Computed values

crystal  space group  theory  result
Hf1 O4 W1  No. 7  PBE  avg. distance from Hf to its 7 NNs 2.143 Å; avg. distance from W to its 7 NNs 2.096 Å
Hf1 O8 Zr3  No. 1  PBEsol  avg. distance from Hf to its 7 NNs 2.142 Å